[r2SCAN+rVV10] Rb3ScAs2 in Ibam: calculated least direct gap = 0.97 eV
[DFT-HSE06] YGaSe2 in R-3m: calculated least direct gap = 1.86 eV, calculated band gap with spin-orbit coupling = 0.86 eV
[DFT-HSE06] CoMn2O6 in P-31m: calculated least direct gap = 2.85 eV
[DFT-HSE06] Cs2BiGaBr6 in I4/m: calculated least direct gap = 1.04 eV, calculated band gap with spin-orbit coupling = 0.00 eV
[DFT-HSE06] CuNiPdO4 in Imma: calculated least direct gap = 1.34 eV
[DFT-HSE06] FePdTeO6 in P4_2nm: calculated least direct gap = 1.40 eV
[DFT-HSE06] tetragonal scheelite BiVO4 in I4_1/a: calculated least direct gap = 3.37 eV, calculated band gap with spin-orbit coupling = 3.10 eV, calculated least direct gap with spin-orbit coupling = 3.18 eV
[DFT-HSE06] Sm4GaSbS9 in Aea2 (remark: 4f levels left out): calculated least direct gap = 3.13 eV, calculated band gap with spin-orbit coupling = 3.03 eV, calculated least direct gap with spin-orbit coupling = 3.07 eV [measured: band gap = 2.23 eV (orthorhombic)]